DFT results

DLPNO-CCSD(T)/CBS//B3LYP-D4 plus ωB97M-V/SMD solvation with no outer waters and a literature proton hydration energy predicts that the aqueous equilibrium HCN ⇌ CN⁻ + H⁺ (ligand, in any protonation state: cyanide) (remark: the same calculation in ωB97M-V/SMD missed its lab check; the method's mean absolute error on like measurements is 3.2 log units) has a pK_a at 25 °C of 13.0. ωB97M-V/SMD//B3LYP-D4 with 12 explicit outer waters gives the acid ionization reaction C6H7O7⁻(aq) ⇌ H⁺(aq) + C6H6O7²⁻(aq) (ligand, in any protonation state: citrate) (remark: the method's mean absolute error on like measurements is 1.1 log units) a pK_a at 25 °C of 6.1 and a standard Gibbs energy of reaction (ΔrG°) at 25 °C of 35.1 kJ/mol. PBE0-D3(BJ)/SMD//B3LYP-D4 with 12 explicit outer waters gives the dissociation of aqueous [FeCl(H2O)5]²⁺ into [FeCl(OH)(H2O)4]⁺ and H⁺ (remark: the same calculation in ωB97M-V/SMD missed its lab check; the method's mean absolute error on like measurements is 2.2 log units) a pK_a at 25 °C of 3.5. PBE0-D3(BJ)/SMD//B3LYP-D4 with 12 explicit outer waters predicts that the aqueous equilibrium [Al(C2O4)(H2O)4]⁺ ⇌ [Al(C2O4)(OH)(H2O)3] + H⁺ (ligand, in any protonation state: oxalate) (remark: the same calculation in ωB97M-V/SMD missed its lab check; the method's mean absolute error on like measurements is 2.2 log units) has a pK_a at 25 °C of 6.8.